- TiVIrAl (F-43m): r²SCAN calculated electronic band gap 0.35 eV
- Cu5Pt6Fe (Immm): r²SCAN average atomic basin volume of iron from Bader analysis 9.4 Å3, average atomic basin volume of platinum from Bader analysis 17.1 Å3, average atomic basin volume of copper from Bader analysis 10.1 Å3
- Pt10LaBa (Pmmm): r²SCAN closest Pt–Pt contact distance 2.67 Å, d_NN(La–Pt) 3.12 Å, d_NN(Ba–Pt) 3.20 Å
- CsRbS2H2 (Pm): HSE calculated electronic band gap 4.24 eV
- PbCs2Cl2F2 (I4/mmm): r2SCAN+rVV10 Bader partial charge averaged over Cs sites 0.87 e, Bader partial charge averaged over Pb sites 1.47 e, Bader partial charge averaged over Cl sites -0.78 e, Bader partial charge averaged over F sites -0.83 e
- TaBa2O4 (I4/mmm): r²SCAN plasma frequency ω_p 3.34 eV, root-mean-square Fermi velocity 4.89 ×10⁵ m/s, ρ·λ 22.8 ×10⁻¹⁶ Ω m², ω_p,min 2.38 eV, maximum plasma frequency 3.72 eV, electrical resistivity times electron mean free path (ρ·λ) for transport along the best axis 19.3 ×10⁻¹⁶ Ω m²
- InPdHf (P-62c): r²SCAN reflectance dip wavelength 630 nm, reflectance at the local minimum of the reflection spectrum 53 %
- NbBa2N3 (C2/c): r²SCAN C11 120 GPa, C12 37.8 GPa, C13 34.9 GPa, C22 122 GPa, C23 48.7 GPa, C33 128 GPa
- Pd5ZnAl4 (P4/mmm): r²SCAN Bader partial charge averaged over Pd sites -1.56 e, Bader partial charge averaged over Zn sites 0.43 e, Bader partial charge averaged over Al sites 1.85 e
- AlAuMn (P4/mmm): r²SCAN net spin magnetic moment including spin–orbit interaction 3.63 μB per formula unit
- CrAl2GaS6 (C2/c): r²SCAN effective density of states in the valence band at 300 K 5.6e+19 per cm³, valence-band separation E_v1 − E_v2 within the VBM spin channel 0.20 eV, splitting between the highest spin-up and highest spin-down valence states 0.01 eV
- Mg6Pt5 (Cmmm): r²SCAN Fermi-level DOS projected onto Pt 5d orbitals (per eV per Pt atom) 0.19
- Ca2TiO4 (I4/mmm): r²SCAN electron effective mass m* 0.65 m₀
- AlZrHf2N (Cmcm): r²SCAN average atomic basin volume of hafnium from Bader analysis 16.4 Å3, average atomic basin volume of zirconium from Bader analysis 16.3 Å3, average atomic basin volume of aluminum from Bader analysis 23.3 Å3, average atomic basin volume of nitrogen from Bader analysis 12.1 Å3
- Ga12NiEr4 (Im-3m): r²SCAN reflectance dip wavelength 700 nm, reflectance at the local minimum of the reflection spectrum 63 %
- LuRbCs2F6 (Fm-3m): r2SCAN shifted to the HSE06 gap n_∞ 1.45, high-frequency relative permittivity 2.11, refractive index at a wavelength of 589 nm 1.46, V-number 100, direct absorption onset at α = 1 μm⁻¹ 8.47 eV, calculated blueshift of the absorption onset from the bandgap 0.35 eV